First-principles data

We ran PBEsol+DMFT on triclinic HfZr₂CrC₄ (No. 1) (P1 order) and found that its highest long-lived on-site d-electron moment in the paramagnetic (PM) phase is 1.680 μ_B and its largest equal-time local magnetic moment of any d shell is 2.446 μ_B. When triclinic C₇H₉NO₂S (No. 1) is calculated with HISS, the calculated VBM–CBM gap is 5.5 eV. When tetragonal BaMg₂Au₂ (No. 139) is calculated with HSE03, the calculated VBM–CBM gap is 0.0 eV. We ran GAM on cubic LiNbRuGe (No. 216) (on the lattice of LiNbRuSi) and found that its ν_H is 0.289, its aggregate compressional wave velocity V_P is 6.448 km/s, its polycrystalline transverse sound velocity is 3.512 km/s and its θ_D from the mean sound velocity is 493.4 K. We ran PET-OMat-S (machine-learned potential) on MgTl2Se4 (P-42m) and found that its lowest zone-center optical phonon frequency (negative if imaginary) is 38.94 cm⁻¹. We ran r2SCAN meta-GGA on MnTiF6 (Fm-3m) (-1% biaxial strain in the (111) plane) and found that its total magnetic moment per atom is 0.6 Bohr magnetons per atom. When MnPtFe4 (Cmmm) is calculated with mBEEF, the total magnetic moment per atom is 2.5 Bohr magnetons per atom. When hexagonal Ne (No. 194) is calculated with SOGGA, the electron band mass is 0.76 m0. When Ne (solid, Fm-3m) is measured, the electron mass is 0.5 m_e (from Wannier series of Xe impurity, impurity exciton spectra). We ran TM on orthorhombic ordered Cs₂AuAs₀.₅P₀.₅ (No. 38) and found that its ΔE_f is -0.5 eV atom⁻¹. When 1T-VTe₂ (No. 164) (+3% biaxial strain in the (0001) plane) is calculated with r2SCAN+rVV10, the total magnetic moment per atom is 0.5 Bohr magnetons per atom. When C12H8AgN5O3 (C2) is calculated with r2SCAN+D3(BJ) (remark: doubtful), the hole conductivity effective mass (directional harmonic mean) is 4.003 m0. When trigonal GaB₂NP₂ (No. 156) is calculated with SOGGA, the hole conductivity effective mass (directional harmonic mean) is 0.370 m0, the polycrystalline shear modulus in the Voigt-Reuss-Hill approximation is 131.5 GPa, the Hill Young's modulus E_H is 313.9 GPa, the C11 is 372.2 GPa and the C12 is 73.71 GPa. We ran r2SCAN meta-GGA on rhombohedral Sn₇S₂Se₂Te₃ (No. 166) (+2.4% biaxial strain in the (0001) plane) and found that its cell length a is 4.432 Å, its lattice parameter c is 71.81 Å, its calculated density is 5.857 g/cm^3, its mean NN distance is 3.044 Å, its minimum first-shell coordination distance d_min of S is 2.967 Å and its maximum first-shell S–neighbour separation r_max is 2.977 Å. We ran HSE06 hybrid DFT on CdZnO2 (P3m1) (+0.5% uniaxial strain along [1-100]) and found that its calculated E_g^dir is 1.289 eV. When cubic ordered Mg₁.₇₅Cd₀.₂₅Si (No. 215) (+2.25% shear strain between [110] and [001]) is calculated with r2SCAN meta-GGA, the mean NN distance is 2.716 Å, the minimum first-shell coordination distance d_min of Si is 2.696 Å and the maximum first-shell Si–neighbour separation r_max is 2.793 Å. When rhombohedral ordered GeS₀.₂₅Se₀.₂₅Te₀.₅ (No. 160) (R3m order with 20% unlike pairs) is calculated with PET-MAD-S 1.6 (machine-learned potential), the cell volume per atom is 25 Å³/atom. We ran DFT (PBEsol) on rhombohedral W₇Co₆ (No. 166) and found that its density of states N(E) averaged over approximately E_F ± 0.4 eV is 0.892 states/eV per atom. We ran r2SCAN meta-GGA on orthorhombic Ca₃PbSe₄ (No. 74) and found that its electron band mass is 0.22 m0. We ran r2SCAN meta-GGA on δ-MoN (No. 186) (at 10 GPa) and found that its calculated VBM–CBM gap is 0.0 eV. Measurements on MoN (hexagonal, ordered, P63mc) at ambient pressure find a band gap of 0 eV (a metal, no gap). When Ag3Sn2Sb (P4/mmm) is calculated with HSE06 hybrid DFT, the calculated VBM–CBM gap is 0.0 eV. When Ba2ZrPdO6 (Fm-3m) is calculated with MACE-MPA-0 (machine-learned potential), the aggregate compressional wave velocity V_P is 5.851 km/s, the polycrystalline transverse sound velocity is 3.215 km/s and the θ_D from the mean sound velocity is 438.9 K. We ran DFT (PBEsol) on rhombohedral ordered Cd₀.₃₇₅Mg₀.₆₂₅Se₀.₅Te₀.₅ (No. 160) and found that its electron band mass is 0.14 m0. We ran SevenNet-l3i5 (machine-learned potential) on tetragonal Ba₂ScN₄ (No. 139) and found that its cell volume per atom is 19 Å³/atom. When orthorhombic Al₅As₃Se₃ (No. 25) is calculated with DD-r2SCANH, the calculated VBM–CBM gap is 2.4 eV.